## Li2ZnGeO4 (space group Pmn21), at 300 K
r2SCAN meta-GGA results
size of cubic forces relative to harmonic forces in per cent for classical thermal motion: 18
4ph percentage of the scattering rate of heat-carrying modes: 5
percentage contribution of tunneling to thermal conductivity: 1

## Cu2InAlSe3S (space group P1), holes
HSE06 + spin-orbit coupling results
maximum power factor divided by relaxation time at 300 K with a Seebeck coefficient magnitude of at least 100 μV/K: 14 ×10¹⁰ W/(m K² s)

## GeNb$_{3}$S$_{6}$ (space group P6$_{3}$/mcm)
r2SCAN meta-GGA results
Ge root mean square displacement (1D RMSD) at 298 K: 0.154 Å
Nb root mean square displacement (1D RMSD) at 298 K: 0.066 Å
S root mean square displacement (1D RMSD) at 298 K: 0.076 Å

## defect chalcopyrite zinc gallium telluride, holes
HSE06 + spin-orbit coupling results
Seebeck coefficient α for a doping density of 1e+18/cm³ at 900 K: 621 μV/K
Seebeck coefficient α for a doping density of 1e+19/cm³ at 900 K: 424 μV/K
Seebeck coefficient α for a doping density of 1e+20/cm³ at 900 K: 235 μV/K
Seebeck coefficient α for a doping density of 1e+21/cm³ at 900 K: 91 μV/K

## MgHgSn$_{2}$As$_{4}$ (space group I-4)
HSE06 + spin-orbit coupling results
conductivity-to-relaxation-time ratio (undoped, a direction, 300 K): 0.00038 ×10¹⁸ per Ω m s
conductivity-to-relaxation-time ratio (undoped, a direction, 600 K): 0.057 ×10¹⁸ per Ω m s
conductivity-to-relaxation-time ratio (undoped, a direction, 900 K): 0.37 ×10¹⁸ per Ω m s
undoped electrical conductivity over relaxation time along the c axis at 300 K: 0.00036 ×10¹⁸ per Ω m s
undoped electrical conductivity over relaxation time along the c axis at 600 K: 0.054 ×10¹⁸ per Ω m s
undoped electrical conductivity over relaxation time along the c axis at 900 K: 0.34 ×10¹⁸ per Ω m s

## gamma-CuMoO4 (space group P-1)
r2SCAN and HSE06 results
ion-clamped dielectric constant: 4.41
ε$_{ion}$: 7.13
refraction index: 2.10
birefringence magnitude: 0.315
optical reflectivity at photon energies below E$_{g}$: 0.126
electronic contribution to the polarizability: 9.71 Å³ per formula unit

## CsSr(N3)3 (space group C2/c)
r2SCAN meta-GGA results
ε(0): 7.1

## In2SnO5 (space group Cmcm)
r2SCAN meta-GGA results
mean vibrational wavenumber of the In sublattice: 176 cm-1
mean vibrational wavenumber of the Sn sublattice: 210 cm-1
mean vibrational wavenumber of the O sublattice: 434 cm-1

## La5Ta2O12 (space group C2/m)
r2SCAN and HSE06 results
ion-clamped dielectric constant: 4.51
ε$_{ion}$: 13.9
refraction index: 2.12
birefringence magnitude: 0.429
optical reflectivity at photon energies below E$_{g}$: 0.130
electronic contribution to the polarizability: 38.3 Å³ per formula unit

## Rb$_{2}$USi$_{4}$O$_{12}$ (space group P-1)
r2SCAN meta-GGA results
vibrational contribution to the free energy at 50 K: 83 meV atom⁻¹
vibrational contribution to the free energy at 100 K: 80 meV atom⁻¹
vibrational contribution to the free energy at 200 K: 68 meV atom⁻¹
vibrational contribution to the free energy at 298 K: 50 meV atom⁻¹
vibrational contribution to the free energy at 600 K: -39 meV atom⁻¹
vibrational contribution to the free energy at 1000 K: -209 meV atom⁻¹

## CdUO4 (space group Cmmm)
r2SCAN meta-GGA results
Cd root mean square displacement (1D RMSD) at 298 K: 0.083 Å
U root mean square displacement (1D RMSD) at 298 K: 0.071 Å
O root mean square displacement (1D RMSD) at 298 K: 0.102 Å

## Mn$_{3}$PS$_{8}$ (space group R-3m)
HSE06 hybrid DFT results
ion-clamped dielectric constant: 15.2
refraction index: 3.90
birefringence magnitude: 1.887
optical reflectivity at photon energies below E$_{g}$: 0.350
electronic contribution to the polarizability: 43.4 Å³ per formula unit

## ZnSnSbAs (space group Cc), electrons
HSE06 + spin-orbit coupling results
Seebeck coefficient α for a doping density of 1e+18/cm³ at 300 K: -116 μV/K
Seebeck coefficient α for a doping density of 1e+19/cm³ at 300 K: -73 μV/K
Seebeck coefficient α for a doping density of 1e+20/cm³ at 300 K: -65 μV/K

## Ba$_{2}$Cu$_{2}$ThSe$_{5}$ (space group C2/m)
r2SCAN+rVV10 results
averaged Ba self-IFC: 65 N/m
averaged Cu self-IFC: 57 N/m
averaged Th self-IFC: 174 N/m
averaged Se self-IFC: 97 N/m

## BiIn3S6 (space group P21/m)
r2SCAN + spin-orbit coupling results
intrinsic S at T = 900 K (DOS scattering model): -594 μV/K

## KYSiS$_{4}$ (space group P2$_{1}$)
r2SCAN meta-GGA results
elastic constant C$_{11}$: 77.2 GPa
elastic constant C$_{12}$: 14.8 GPa
elastic constant C$_{13}$: 12.2 GPa
elastic constant C$_{22}$: 70.4 GPa
elastic constant C$_{23}$: 9.2 GPa
elastic constant C$_{33}$: 40.0 GPa